formula, case, method, remark, result
WCl₅(g) + 5/2 HCOOH(g) → W(s) + 5/2 CO₂(g) + 5 HCl(g), -, CCSD(T) with measured sublimation enthalpies, -, reaction enthalpy ΔH at T = 298 K -0.46 eV
iron-doped wurtzite AlN (16.7% of cation sites), "stress-free, one quasi-random Al40Fe8N48 cell, lowest unconstrained path found for polarization reversal in 48 formula units", GGA-PBEsol, not checked against measurements; an electronic state is unsure, activation barrier for ferroelectric switching 75.4 meV per formula unit
"1.4×10²¹ cm⁻³ Mg-doped GaAlAs₂ (P-4m2 host, Ga-site dopant fraction 12.5%)", "ordered alloy, periodic array of neutral dopants, at the undoped r2SCAN lattice, no spin-orbit coupling", HSE06 on r²SCAN geometries, not checked against measurements, "doping-induced valence band edge shift (aligned at the host cores) 0.088 eV; unfolded spectral weight of the valence band maximum 97 %; Mg-projected weight of the valence-band edge 0.8 %; energy shift of the bottom of the conduction band on doping, with the cores of the host atoms lined up 0.210 eV; retained spectral weight at the conduction band minimum (CBM) 87 %; magnesium character of the conduction band edge 0.9 %"
reaction of [Co(NH₂OH)₂(H₂O)₄]²⁺ with NH₂OH in water to give [Co(NH₂OH)₃(H₂O)₃]²⁺ and H₂O, "ligand, in any protonation state: hydroxylamine", r²SCAN-D4/SMD//B3LYP-D4 with no outer waters, the same calculation in ωB97M-V/SMD missed its lab check; the method's mean absolute error on like measurements is 10.1 log units, log10 of the association constant at 25 °C 2.3
pristine (0001) facet of β-phase Si₃N₄, "C atom (bonded to O and Co, and to N of the surface; one of 2 alike) of intact adsorbed dicobalt hexacarbonyl tert-butylacetylene, coverage 0.67 per nm²", PBEsol ΔSCF on r²SCAN+rVV10 geometries, "not checked against measurements; the surface is metastable, as it has a lower form; partly dissociated, with a bond stretched by over 18%; at best metastable, as a reacted form is lower; a bond of the surface opens; less sure, as electrons probably drifted into a level that the hole pulls down", "core-level C 1s binding-energy shift (relative to C bonded to O and Co in gaseous CCTBA, a mean over 6 such atoms) -1.02 eV"
"fluorinated β-Ga₂O₃(010), θ(F) = 11.6 nm⁻²", "ligand transfer F* + SiH2Cl2 → Cl* + SiH2FCl, which hands Cl to a top Ga atom (originally bonded to 3 F and 2 O), 1.37 nm² cell", ωB97M-V//r²SCAN+rVV10, "not checked against measurements; the ligand ends on another atom; the surface is metastable, as it has a lower form", ΔEr from the lowest-energy bound state found to the separated products 0.95 eV
reaction of HCl with Zn(OH)(H₂O)₂–SH (model compound for ZnS) that cleaves the Zn–S linkage in aqueous solution, "3 further explicit waters, etchant at 1 mol/L, its parts already together, a path on which the metal first binds the new group", LC-ωPBE-D3(BJ)/SMD//B3LYP-D4, "this method missed its lab check; the change with temperature is unreliable; the metal has fewer neighbors than in many solids, so may react far more easily than its film; the metal may hold too few waters; ωB97M-V's barriers on metals are below measured ones", "log10 k (Eyring, per bond, k in s⁻¹, 80 °C, 1 M preassociated etchant) 2.7"
amorphous InGaZnO₄ generated with a cooling rate of 3 K/ps, "O atom (bonded to 2 In, 1 Ga and 1 Zn; 2.57 Å from the defect) at an O vacancy holding one H (charge -1; as H on metal; the missing O was bonded to 1 In, 1 Ga and 1 Zn; nearest metals Ga at 1.6 Å, In at 1.9 Å, Zn at 1.9 Å, Ga at 3.2 Å and In at 3.5 Å)", r²SCAN, "not checked against measurements; a learned potential made the glass; metals trap two of the electrons, and in HSE06 such forms are almost never as stable as charge +1; includes a lasting rearrangement of the glass; without the cell's charged background, about 0.2 eV higher per unit of positive charge; with the core hole its sign may differ", "initial-state contribution to the O 1s binding energy shift from the average over O atoms in the defect-free film -0.40 eV; O 1s binding energy shift without final-state effects, relative to the same atom in the absence of the defect 0.12 eV"
"HCOOH(ads) → HCO(ads) + OH(ads) on O-covered Ru(101̄5), initial O coverage 8.9 atoms nm⁻²", 1.35 nm² cell, rev-vdW-DF2, "this method missed its lab check on clean surfaces' barriers; the layer rearranges into a higher form than its reference, and a lower one may exist; the barrier may be too high, as the path starts above the reactants' lowest state; the search may have missed a lower arrangement of the layer", reverse reaction barrier with respect to separately adsorbed products 1.00 eV
"first transition state of the OH⁻ (with N(CH₃)₄⁺) cleavage of the Ge-Si bond in GeH₂(OH)-SiH₃, a cluster model of SiGe, in water", "3 further explicit waters, etchant at 1 mol/L, its parts already together, associative path; at this point: Ge-O forms and H transfer", B3LYP-D4/C-PCM, -, distance between the central Ge and the leaving Si 2.384 Å; imaginary frequency magnitude 817 cm-1; incipient Ge–O bond length 2.646 Å; angle between the incoming and leaving groups at the reaction center 76 degrees
beryllium-doped tetragonal HfO₂ (space group P42/nmc) with Be on 3.12% of its cation sites and compensating vacancies on 1.56% of its O sites, "clamped to the polar phase's (111) plane at -2% biaxial strain, in its own lowest orientation, one quasi-random Hf31BeO63 cell", r²SCAN+rVV10, "the tetragonal cell is distorted, and is tetragonal only on average", average AIM (Bader) charge of Be 1.77 e; average AIM (Bader) charge of Hf 2.73 e; average AIM (Bader) charge of O -1.37 e
(V_O + 2H) defect near the interface of Al₂SiO₅ with the GaN(0001) substrate, "0.8 Å into the amorphous Al2SiO5 from interface 1, the Ga face, (0001), of GaN against Al2SiO5", TASK, one site in one model; the passivant doesn't stay bonded at the defect; its depth differs with its charge; the same calculation in HSE06 missed its lab check, (+4/+2) charge transition level above the VBM of GaN 0.39 eV
low-cristobalite SiO₂(101) (single-silanol coverage: 4.9 nm⁻²), "band of the bend of OH bonded to Hf and Si (one mode per cell) at the reacting site before the step O-HfI3* + H2O → O-HfI2(OH)* + HI (earlier: HfI4 binds at O-H and loses I as HI), 1.6 nm² cell", GGA-PBEsol, "not checked against measurements; rough, from few k-points", "infrared intensity per cell, sum of the two in-plane polarizations 120 km/mol"
"chlorine incorporated in place of oxygen in an amorphous oxide of In, Ga and Zn in the atomic ratio 5:1:6", "at an O site originally bonded to Ga at 1.82 Å, In at 2.13 Å, In at 2.19 Å", HISS, "a learned potential made the glass; not checked against measurements; one site in one model; the ion has left its site, so it's more like an interstitial near a neutral vacancy; includes a lasting rearrangement of the glass", (+/−) thermodynamic transition level below the conduction band edge -1.00 eV
bare Al(111), "F atom (bonded to Al of the surface; one of 2 alike) of reacted hexafluorobutadiene (split into 2 × F (on Al) and C4F4 (on Al)), coverage 0.91 per nm²", r²SCAN ΔSCF on r²SCAN+rVV10 geometries, "its lab check passed, but had no case like this; other products may be lower", "EB(F 1s) (EF = 0, calibrated to one experimental line) 683.62 eV"
hydrogenated a-SiC containing 42 atom % H (Si₄₀C₄₄H₆₀ supercell), "reaction Si-Si + HBr → Si-Br + H-Si of one molecule with one Si-Si bond, at one 2.39 Å bond picked as typical, with the attacked Si bonded to 1 H, 2 C and 1 Si, and the leaving Si to 2 C and 2 Si at angles of 95°, 115° and 130° to the bond", PBE0-D3(BJ) on r²SCAN+rVV10 geometries, not checked against measurements; the glass is a bond-switching model, initial-state energy (molecule next to the bond) referenced to the free gas and the bare glass 0.35 eV